DFT results

As measured, Zn2SnO4 (Fd-3m) has an electron mass of 0.23 m_e. r2SCAN+rVV10 gives inverse spinel Zn2SnO4 (Imma, orthorhombic) an electron density-of-states effective mass of 0.24 m_e, a hole density-of-states effective mass of 6.10 m_e, a smallest vertical gap to the next band up among states near the conduction band edge of 3.32 eV, an electron effective mass in the lightest direction of 0.25 m_e, an electron effective mass in the heaviest direction of 0.25 m_e and a magnitude of the exchange splitting of the conduction band edge of 0.00 eV. r2SCAN+rVV10 gives CdGa4Sb4Se (R3m, rhombohedral) an electron density-of-states effective mass of 0.04 m_e, a hole density-of-states effective mass of 0.90 m_e, a smallest vertical gap to the next band up among states near the conduction band edge of 0.20 eV, an electron effective mass in the lightest direction of 0.05 m_e, an electron effective mass in the heaviest direction of 0.06 m_e and a magnitude of the exchange splitting of the conduction band edge of 0.00 eV. DFT-r2SCAN predicts that TbIBr2 (C2/m, monoclinic) has an electron density-of-states effective mass of 0.95 m_e, a hole density-of-states effective mass of 1.67 m_e, a smallest vertical gap to the next band up among states near the conduction band edge of 0.36 eV, an electron effective mass in the lightest direction of 0.66 m_e, an electron effective mass in the heaviest direction of 2.29 m_e and a magnitude of the exchange splitting of the conduction band edge of 0.00 eV. r2SCAN+U, without spin-orbit coupling, at 300 K gives Sr2CoNbO6 (Fm-3m, cubic) an electron density-of-states effective mass of 4.88 m_e and a hole density-of-states effective mass of 16.52 m_e. r2SCAN+rVV10 gives CuGaSeS (I212121) an electron density-of-states effective mass of 0.13 m_e, a hole density-of-states effective mass of 0.87 m_e, a smallest vertical gap to the next band up among states near the conduction band edge of 1.21 eV, an electron effective mass in the lightest direction of 0.14 m_e, an electron effective mass in the heaviest direction of 0.15 m_e and a magnitude of the exchange splitting of the conduction band edge of 0.00 eV. a calculation of effective masses (r2SCAN on HSE06+D3's structure, without spin-orbit coupling) predicts that In4Sb2Se9 (P21/m, monoclinic) has an electron density-of-states effective mass of 0.54 m_e, a hole density-of-states effective mass of 1.77 m_e, a mean hole effective mass mh* of 1.01 m_e, a smallest vertical gap to the next band up among states near the conduction band edge of 0.10 eV, an electron effective mass in the lightest direction of 0.18 m_e and a me* (r2SCAN, heaviest direction) of 0.81 m_e. DFT-r2SCAN gives Sr3Ga2O6 (I4/mmm) an electron density-of-states effective mass of 0.43 m_e, a hole density-of-states effective mass of 2.26 m_e, a smallest vertical gap to the next band up among states near the conduction band edge of 1.56 eV, an electron effective mass in the lightest direction of 0.32 m_e, an electron effective mass in the heaviest direction of 0.89 m_e and a magnitude of the exchange splitting of the conduction band edge of 0.00 eV. r2SCAN+rVV10 gives LaLuO3 (Pnma, orthorhombic) an electron density-of-states effective mass of 3.32 m_e, a hole density-of-states effective mass of 2.93 m_e, a smallest vertical gap to the next band up among states near the conduction band edge of 0.13 eV, an electron effective mass in the lightest direction of 2.03 m_e, an electron effective mass in the heaviest direction of 8.48 m_e and a magnitude of the exchange splitting of the conduction band edge of 0.00 eV. r2SCAN+rVV10 predicts that delafossite CuTaN2 (R-3m, rhombohedral) has an electron density-of-states effective mass of 1.45 m_e, a hole density-of-states effective mass of 0.63 m_e, a smallest vertical gap to the next band up among states near the conduction band edge of 2.48 eV, an electron effective mass in the lightest direction of 0.37 m_e, an electron effective mass in the heaviest direction of 0.47 m_e and a magnitude of the exchange splitting of the conduction band edge of 0.00 eV. r2SCAN+rVV10 predicts that K6Si2O7 (P21/c, monoclinic) has an electron density-of-states effective mass of 0.49 m_e, a hole density-of-states effective mass of 11.18 m_e, a smallest vertical gap to the next band up among states near the conduction band edge of 1.54 eV, an electron effective mass in the lightest direction of 0.47 m_e, an electron effective mass in the heaviest direction of 0.51 m_e and a magnitude of the exchange splitting of the conduction band edge of 0.00 eV. r2SCAN+rVV10 gives spinel Sn3N4 (Fd-3m) an electron density-of-states effective mass of 0.12 m_e, a hole density-of-states effective mass of 15.57 m_e, a smallest vertical gap to the next band up among states near the conduction band edge of 1.27 eV, an electron effective mass in the lightest direction of 0.13 m_e, an electron effective mass in the heaviest direction of 0.13 m_e and a magnitude of the exchange splitting of the conduction band edge of 0.00 eV. r2SCAN+rVV10, without spin-orbit coupling, at 300 K predicts that HgZn4S5 (R3m, rhombohedral) has an electron density-of-states effective mass of 0.19 m_e and a hole density-of-states effective mass of 2.68 m_e. r2SCAN+rVV10 gives Ca2PbSi3O9 (P-1, triclinic) an electron density-of-states effective mass of 1.40 m_e, a hole density-of-states effective mass of 8.10 m_e, a smallest vertical gap to the next band up among states near the conduction band edge of 0.39 eV, an electron effective mass in the lightest direction of 0.61 m_e, an electron effective mass in the heaviest direction of 3.91 m_e and a magnitude of the exchange splitting of the conduction band edge of 0.00 eV. DFT-r2SCAN predicts that SrSnS3 (Pnma, orthorhombic) has an electron density-of-states effective mass of 1.26 m_e, a hole density-of-states effective mass of 3.17 m_e, a smallest vertical gap to the next band up among states near the conduction band edge of 0.00 eV, an electron effective mass in the lightest direction of 0.33 m_e, an electron effective mass in the heaviest direction of 1.53 m_e and a magnitude of the exchange splitting of the conduction band edge of 0.00 eV. DFT-r2SCAN predicts that Ga3SiCN3 (Pm) has an electron density-of-states effective mass of 0.26 m_e, a hole density-of-states effective mass of 1.15 m_e, a smallest vertical gap to the next band up among states near the conduction band edge of 1.66 eV, an electron effective mass in the lightest direction of 0.23 m_e, an electron effective mass in the heaviest direction of 0.28 m_e and a magnitude of the exchange splitting of the conduction band edge of 0.00 eV. DFT-r2SCAN predicts that PbB2Se4 (P21/c, monoclinic) has an electron density-of-states effective mass of 2.46 m_e, a hole density-of-states effective mass of 1.43 m_e, a smallest vertical gap to the next band up among states near the conduction band edge of 0.00 eV, an electron effective mass in the lightest direction of 0.32 m_e, an electron effective mass in the heaviest direction of 4.81 m_e and a magnitude of the exchange splitting of the conduction band edge of 0.00 eV. r2SCAN+rVV10 predicts that LiAsF6 (R-3, rhombohedral) has an electron density-of-states effective mass of 1.17 m_e, a hole density-of-states effective mass of 38.76 m_e, an electron effective mass in the lightest direction of 1.10 m_e, an electron effective mass in the heaviest direction of 1.27 m_e, a magnitude of the exchange splitting of the conduction band edge of 0.00 eV and a closest approach in energy of the top valence band to the next lower band around the VBM of 0.00 eV. DFT-r2SCAN predicts that chalcopyrite AgGaS2 (I-42d) has an electron density-of-states effective mass of 0.18 m_e, a hole density-of-states effective mass of 1.20 m_e, a smallest vertical gap to the next band up among states near the conduction band edge of 1.50 eV, an electron effective mass in the lightest direction of 0.18 m_e, an electron effective mass in the heaviest direction of 0.20 m_e and a magnitude of the exchange splitting of the conduction band edge of 0.00 eV. r2SCAN+rVV10 predicts that BiScO4 (P2/c, monoclinic) has an electron density-of-states effective mass of 0.44 m_e, a hole density-of-states effective mass of 5.57 m_e, a smallest vertical gap to the next band up among states near the conduction band edge of 1.43 eV, an electron effective mass in the lightest direction of 0.36 m_e, an electron effective mass in the heaviest direction of 0.78 m_e and a magnitude of the exchange splitting of the conduction band edge of 0.00 eV. r2SCAN+rVV10 gives CaGaO2Cl (C2/m, monoclinic) an electron density-of-states effective mass of 0.42 m_e, a hole density-of-states effective mass of 18.91 m_e, a smallest vertical gap to the next band up among states near the conduction band edge of 2.00 eV, an electron effective mass in the lightest direction of 0.38 m_e, an electron effective mass in the heaviest direction of 0.51 m_e and a magnitude of the exchange splitting of the conduction band edge of 0.00 eV. r2SCAN+rVV10 predicts that Ca2GdRuO6 (C2/m, monoclinic) has an electron density-of-states effective mass of 1.90 m_e, a hole density-of-states effective mass of 4.76 m_e, a smallest vertical gap to the next band up among states near the conduction band edge of 0.31 eV, an electron effective mass in the lightest direction of 0.64 m_e, an electron effective mass in the heaviest direction of 1.05 m_e and a magnitude of the exchange splitting of the conduction band edge of 0.00 eV. r2SCAN+rVV10 gives ZnSbO2Cl (P21/m) an electron density-of-states effective mass of 0.67 m_e, a hole density-of-states effective mass of 1.46 m_e, a smallest vertical gap to the next band up among states near the conduction band edge of 0.87 eV, an electron effective mass in the lightest direction of 0.54 m_e, an electron effective mass in the heaviest direction of 0.87 m_e and a magnitude of the exchange splitting of the conduction band edge of 0.00 eV. r2SCAN+rVV10 predicts that wurtz-stannite Li2CdGeS4 has an electron density-of-states effective mass of 0.30 m_e, a hole density-of-states effective mass of 2.04 m_e, a smallest vertical gap to the next band up among states near the conduction band edge of 0.42 eV, an electron effective mass in the lightest direction of 0.21 m_e, an electron effective mass in the heaviest direction of 0.38 m_e and a magnitude of the exchange splitting of the conduction band edge of 0.00 eV. a calculation of effective masses (r2SCAN on HSE06's structure, without spin-orbit coupling) predicts that Pb3O4 (Pbam, orthorhombic) has an electron density-of-states effective mass of 0.89 m_e, a hole density-of-states effective mass of 0.82 m_e, a mean hole effective mass mh* of 0.78 m_e, a smallest vertical gap to the next band up among states near the conduction band edge of 0.00 eV, an electron effective mass in the lightest direction of 0.50 m_e and an electron effective mass in the heaviest direction of 0.77 m_e. r2SCAN+rVV10 predicts that NiVF6 (R-3, rhombohedral) has an electron density-of-states effective mass of 17.62 m_e, a hole density-of-states effective mass of 15.02 m_e, a smallest vertical gap to the next band up among states near the conduction band edge of 0.01 eV, an electron effective mass in the lightest direction of 19.58 m_e, an electron effective mass in the heaviest direction of 21.73 m_e and a magnitude of the exchange splitting of the conduction band edge of 0.00 eV. a calculation of effective masses (r2SCAN on HSE06's structure, without spin-orbit coupling) gives Mg2GaSbN4 (Pmn21, orthorhombic) an electron density-of-states effective mass of 0.20 m_e, a hole density-of-states effective mass of 3.68 m_e, a mean hole effective mass mh* of 1.74 m_e, a smallest vertical gap to the next band up among states near the conduction band edge of 1.87 eV, an electron effective mass in the lightest direction of 0.18 m_e and an electron effective mass in the heaviest direction of 0.23 m_e. DFT-r2SCAN gives BaSeO3 (P21/m, monoclinic) an electron density-of-states effective mass of 2.27 m_e, a hole density-of-states effective mass of 3.71 m_e, a smallest vertical gap to the next band up among states near the conduction band edge of 0.30 eV, an electron effective mass in the lightest direction of 1.06 m_e, an electron effective mass in the heaviest direction of 2.46 m_e and a magnitude of the exchange splitting of the conduction band edge of 0.00 eV. r2SCAN+rVV10, without spin-orbit coupling, at 300 K gives AgAl3As2Te2 (P-4m2, tetragonal) an electron density-of-states effective mass of 0.71 m_e and a hole density-of-states effective mass of 4.14 m_e. DFT-r2SCAN gives Nd2O2Se (P-3m1, trigonal) an electron density-of-states effective mass of 0.99 m_e, a hole density-of-states effective mass of 1.95 m_e, a smallest vertical gap to the next band up among states near the conduction band edge of 2.02 eV, an electron effective mass in the lightest direction of 0.56 m_e, an electron effective mass in the heaviest direction of 0.82 m_e and a magnitude of the exchange splitting of the conduction band edge of 0.00 eV. r2SCAN+rVV10 gives Na2BeB2O5 (C2/c, monoclinic) an electron density-of-states effective mass of 0.56 m_e, a hole density-of-states effective mass of 15.31 m_e, a smallest vertical gap to the next band up among states near the conduction band edge of 1.56 eV, an electron effective mass in the lightest direction of 0.45 m_e, an electron effective mass in the heaviest direction of 0.70 m_e and a magnitude of the exchange splitting of the conduction band edge of 0.00 eV. DFT-r2SCAN predicts that AuInO2 (R-3m, rhombohedral) has an electron density-of-states effective mass of 0.41 m_e, a hole density-of-states effective mass of 3.40 m_e, a smallest vertical gap to the next band up among states near the conduction band edge of 3.67 eV, an electron effective mass in the lightest direction of 0.39 m_e, an electron effective mass in the heaviest direction of 0.42 m_e and a magnitude of the exchange splitting of the conduction band edge of 0.00 eV. DFT-r2SCAN predicts that Cs2SiS3 (C2/m, monoclinic) has an electron density-of-states effective mass of 1.85 m_e, a hole density-of-states effective mass of 11.18 m_e, a smallest vertical gap to the next band up among states near the conduction band edge of 0.40 eV, an electron effective mass in the lightest direction of 0.81 m_e, an electron effective mass in the heaviest direction of 2.82 m_e and a magnitude of the exchange splitting of the conduction band edge of 0.00 eV.